Calculated properties

r2SCAN gives hexagonal Al3Ag2Ba [P6/mmm] an enthalpy of formation of -0.26 eV/atom.

r2SCAN predicts that triclinic Rh16Sr5O32 [P1] has an enthalpy of formation of -1.38 eV/atom.

r²SCAN+rVV10 predicts that trigonal BiYAsI3 [P3] has an enthalpy of formation of -1.03 eV/atom.

r²SCAN+rVV10 gives tetragonal CrNaAs [P4/nmm] an enthalpy of formation of -0.43 eV/atom.

r²SCAN+rVV10 gives trigonal ordered Ge0.0625Si0.9375C [P3m1] an enthalpy of formation of -0.28 eV/atom.

PBEsol predicts that Hf5Os6Ga2 [I4/mmm] has an enthalpy of formation of -0.55 eV/atom.

r2SCAN gives La2Co2Al [C2/c] an enthalpy of formation of -0.13 eV/atom.

r2SCAN gives rhombohedral Sc7O3N4 [R-3m] an enthalpy of formation of -2.70 eV/atom.

r2SCAN predicts that Ag3Ge5P6 [I-43m] has an enthalpy of formation of -0.05 eV/atom.

r2SCAN predicts that monoclinic ZrMgLu2S6 [C2/m] has an enthalpy of formation of -2.01 eV/atom.

r2SCAN gives Na2B4N5H [Pnma] an enthalpy of formation of -1.01 eV/atom.

r2SCAN gives orthorhombic RhNiY2As2 [Pmmn] an enthalpy of formation of -1.19 eV/atom.